1. interstitially incorporated Y in amorphous Ir45Ta55, atom relaxed after insertion at the largest voids, unweighted mean over sites: RPBE on r2SCAN geometries (remark: not checked against measurements; a learned potential made the glass) E_sol vs. bulk Y 1.02 eV, saddle-point solution energy of the lowest-barrier hop vs. bulk Y 3.94 eV
2. near-interface interstitial H atom in the Al2O3-on-Al0.25Ga0.75N(0001) stack, a-Al2O3 on N-face Al0.25Ga0.75N(000-1), interface 2, 4.6 Å into the a-Al2O3, 1 O neighbours for q = +1, 2 Al for q = -1: HSE06 (remark: one site in one model; its depth differs with its charge; this method missed its lab check) +1/-1 trap level above the Al0.25Ga0.75N valence band edge 3.19 eV, (+1/-1) charge transition level below the CBM of Al0.25Ga0.75N 0.53 eV, trap energy ET − EV for the +1/-1 transition, with respect to the a-Al2O3 valence band 3.85 eV, E_CBM(a-Al2O3) − ε(+1/-1) 1.59 eV
3. OH⁻-induced Si-H bond rupture in the SiH2(CH3)-H cluster of hydrogen-rich SiC or SiCO in water, plus 3 explicit H2O, etchant conc. 1 M, proceeding associatively: ωB97M-V/C-PCM//B3LYP-D4 (remark: this method missed its lab check) Gibbs free energy barrier at 25 °C (largest rise from the reactants or any preceding minimum) 61.3 kJ/mol, common logarithm of the transition-state theory (TST) rate per bond per second in 1 molar etchant at 25 °C 2.1
4. tantalum disilicide (space group P6_222), O(i) defect, a further low-energy site, O surrounded by 2 Si and 2 Ta, offset 1.40 Å from the closest undisplaced Si position: r2SCAN energy quantum of the softest of the three localised oxygen vibrations with the host held fixed 54 meV, second-lowest of the three local vibrational mode energies of O (host atoms fixed) 73 meV, highest O vibrational frequency ħω in the rigid-lattice approximation 79 meV
5. isolated Nb adatom on Pd(111): transition-state theory on r2SCAN+rVV10 with PBEsol's prefactor (remark: this method missed its lab check on barriers; the slab's magnetism may be an artefact; only a scale, as the barrier is under 3 kT) rate constant k_hop(100 °C) per path, easiest direction 2.7e+11 s⁻¹, rate constant k_hop(250 °C) per path, easiest direction 5.7e+11 s⁻¹, rate constant k_hop(400 °C) per path, easiest direction 8.8e+11 s⁻¹
6. InMe3 adsorbed on fluorinated monoclinic ZrO2(001), with 7.5 bridging F per nm², molecular adsorption, coverage 0.93 nm⁻²: ωB97M-V//r2SCAN+rVV10 (remark: not checked against measurements) adsorption energy, negative when adsorption is favourable -1.13 eV
7. complexation of [Mn(H2O)6]³⁺ by C6H5O7³⁻ in aqueous solution, forming neutral [Mn(C6H5O7)(H2O)3] and releasing 3 H2O, ligand, in any protonation state: citrate: ωB97M-V/SMD//B3LYP-D4 with 12 explicit outer waters (remark: this method missed its lab check; the method's mean absolute error on like measurements is 2.5 log units) lg K for complex formation at 25 °C 22.2, standard Gibbs energy of reaction (ΔrG°) at 25 °C -126.5 kJ/mol
8. 5-layer MoSe2 stacked AbA BcB CaC BcB AbA from bottom to top, stacking sequence read from the bottom up, capital letters denote anions: r2SCAN+rVV10 (remark: not checked against measurements) ΔV (electrostatic potential averaged over atomic sites, layer 5 − layer 4, counted from the bottom) 40.6 mV, upward e⁻ transfer (layer 4 → layer 5) -1.42 ×10¹² cm⁻²